Within HSE06 on r2SCAN geometries, an In atom (bonded to 5 O; 3.09 Å from the defect) at interstitial H (charge -1; as H on metal; nearest metals Zn at 1.6 Å, Zn at 1.7 Å, In at 3.1 Å, In at 3.4 Å and Zn at 3.4 Å) in amorphous mixed oxide of indium, gallium and zinc in the atomic proportions 5:1:6 (remark: such values missed their lab check, which had only other elements; a learned potential made the glass; usually not the lowest form at this charge; includes a lasting rearrangement of the glass) is found to have a quadrupole coupling C_Q of ¹¹⁵In of 423 MHz. An In atom (bonded to 5 O and 1 H; to 5 O without the defect; 2.01 Å from the defect) at an O vacancy holding one H (charge +1; as H on metal; the missing O was bonded to 2 In, 1 Ga and 1 Zn; nearest metals In at 2.0 Å, In at 2.1 Å, Ga at 2.7 Å, Zn at 2.9 Å and Zn at 3.0 Å) in amorphous mixed oxide of indium, gallium and zinc in the atomic proportions 3:2:1 was studied in LAK on r2SCAN geometries (remark: such values missed their lab check, which had only other elements; a learned potential made the glass), where its quadrupole coupling C_Q of ¹¹⁵In equals -147 MHz. An In atom (bonded to 5 O; 3.36 Å from the defect) at interstitial H (charge -1; as a hydroxyl; nearest metals Zn at 2.4 Å, Zn at 2.4 Å, Ga at 2.8 Å, In at 2.9 Å and Ga at 3.0 Å) in amorphous mixed oxide of indium, gallium and zinc in the atomic proportions 2:1:1 was studied in r²SCAN (remark: such values missed their lab check, which had only other elements; a learned potential made the glass; it may ionize in a larger cell; metals trap two of the electrons, and in HSE06 such forms are almost never as stable as charge +1), where its quadrupole coupling C_Q of ¹¹⁵In equals 150 MHz and its field-gradient asymmetry η equals 0.35. An In atom (bonded to 6 O at 2.14 to 2.28 Å) (the lower in coupling of 2 such) in a-In-Zn-O (cation ratio In:Zn = 2:1) (quenched sample no. 6, free of defects) was studied in r2SCAN with semicore states (remark: such values missed their lab check, which had only other elements; a learned potential made the glass), where its quadrupole coupling C_Q of ¹¹⁵In equals -135 MHz. An In atom (bonded to 6 O; 3.55 Å from the defect) at interstitial H (charge +1; as a hydroxyl; nearest metals In at 2.7 Å, In at 2.7 Å, In at 2.8 Å, Ga at 3.0 Å and Ga at 3.4 Å) in amorphous In-Ga oxide (In:Ga = 1:1) was studied in HSE06 on r2SCAN geometries (remark: such values missed their lab check, which had only other elements; a learned potential made the glass), where its quadrupole coupling C_Q of ¹¹⁵In equals -417 MHz. Within HSE06 on r2SCAN geometries, an In atom (with a share of the trapped electrons; neighbours O at 2.14, 2.16, 2.19, 2.22 and 2.29 Å; nearest metal In at 2.86 Å; 2.12 Å from the defect) at an O vacancy (charge 0; the missing O was bonded to 4 In; nearest metals In at 1.9 Å, In at 2.1 Å, In at 2.3 Å, In at 2.8 Å and In at 3.9 Å) in glassy In2O3 (remark: such values missed their lab check, which had only other elements; a learned potential made the glass; the structure isn't a minimum in HSE06; it may ionize in a larger cell) is found to have a quadrupole coupling C_Q of ¹¹⁵In of -155 MHz and a field-gradient asymmetry η of 0.31. An In atom (with a share of the trapped electrons; neighbours O at 2.09, 2.09, 2.10 and 2.20 Å; nearest metal In at 2.79 Å; 5.31 Å from the defect) at interstitial H (charge -1; as a hydroxyl; nearest metals Zn at 2.3 Å, Zn at 2.4 Å, In at 2.8 Å, Zn at 3.0 Å and In at 3.0 Å) in a-In-Zn-O (cation ratio In:Zn = 1:2) was studied in r²SCAN (remark: such values missed their lab check, which had only other elements; a learned potential made the glass; it may ionize in a larger cell; metals trap two of the electrons, and in HSE06 such forms are almost never as stable as charge +1), where its quadrupole coupling C_Q of ¹¹⁵In equals 308 MHz and its field-gradient asymmetry η equals 0.33. An In atom (bonded to 5 O; 3.89 Å from the defect) at an O vacancy (charge 0; the missing O was bonded to 2 Ga and 1 Zn; nearest metals Ga at 1.6 Å, Ga at 1.7 Å, Zn at 2.7 Å, Ga at 3.4 Å and Zn at 3.5 Å) in amorphous In-Ga-Zn oxide (In:Ga:Zn = 2:3:1) was studied in HSE06 on r2SCAN geometries (remark: such values missed their lab check, which had only other elements; a learned potential made the glass; the sign means little, as η is near 1), where its quadrupole coupling C_Q of ¹¹⁵In equals 118 MHz. An In atom (bonded to 6 O; 3.48 Å from the defect) at an O vacancy (charge +2; the missing O was bonded to 2 In and 1 Ga; nearest metals In at 2.0 Å, In at 2.1 Å, Ga at 2.4 Å, In at 2.9 Å and Ga at 3.4 Å) in a-In-Ga-O (cation ratio In:Ga = 2:1) was studied in r²SCAN (remark: such values missed their lab check, which had only other elements; a learned potential made the glass; includes a lasting rearrangement of the glass), where its quadrupole coupling C_Q of ¹¹⁵In equals -164 MHz and its field-gradient asymmetry η equals 0.81. Within HSE06 on r2SCAN geometries, an In atom (bonded to 6 O; 3.24 Å from the defect) at interstitial H (charge -1; as H on metal; nearest metals In at 1.9 Å, In at 2.0 Å, Ga at 2.7 Å, In at 3.2 Å and In at 3.2 Å) in a-In-Ga-O (cation ratio In:Ga = 3:1) (remark: such values missed their lab check, which had only other elements; a learned potential made the glass; usually not the lowest form at this charge; includes a lasting rearrangement of the glass) is found to have a quadrupole coupling C_Q of ¹¹⁵In of -101 MHz. Within LAK on r2SCAN geometries, an In atom (bonded to 4 O; to 5 O without the defect; 3.06 Å from the defect) at an O vacancy holding two H (charge +2; as one H on metal and a hydroxyl; the missing O was bonded to 4 In; nearest metals In at 2.2 Å, In at 2.2 Å, In at 2.5 Å, Zn at 3.0 Å and In at 3.1 Å) in amorphous mixed oxide of indium, gallium and zinc in the atomic proportions 2:1:3 (remark: such values missed their lab check, which had only other elements; a learned potential made the glass; includes a lasting rearrangement of the glass) is found to have a quadrupole coupling C_Q of ¹¹⁵In of 341 MHz. Within r²SCAN, an In atom (bonded to 5 O; 3.56 Å from the defect) at an O vacancy holding one H (charge +1; as H on metal; the missing O was bonded to 3 In and 1 Ga; nearest metals Ga at 1.9 Å, In at 2.3 Å, In at 2.5 Å, In at 2.8 Å and In at 3.5 Å) in amorphous mixed oxide of indium, gallium and zinc in the atomic proportions 10:1:1 (remark: such values missed their lab check, which had only other elements; a learned potential made the glass) is found to have a quadrupole coupling C_Q of ¹¹⁵In of -167 MHz and a field-gradient asymmetry η of 0.75.